Q: What does r2SCAN + transition-state theory with r2SCAN vibrations give for NiSi (Pnma) (0.2 at.% excess Si) (remark: this method missed its lab check on diffusion in compounds; a lower path may exist)?
A: The Ea of the formula-unit net-transport diffusivity (not tracer) at 300 °C, ∥ a is 2.69 eV, the common logarithm of the a-axis net-transport diffusivity (not the tracer value) of whole formula units in cm²/s at 100 °C is -38.6, the common logarithm of the a-axis net-transport diffusivity (not the tracer value) of whole formula units in cm²/s at 300 °C is -25.8, the common logarithm of the a-axis net-transport diffusivity (not the tracer value) of whole formula units in cm²/s at 400 °C is -22.3, the D0,a(formula unit), net transport, not tracer is 0.006 cm²/s and the activation volume ΔV* of the net-transport diffusion coefficient of complete formula units along a (not a tracer coefficient) is 0.68 atomic volumes.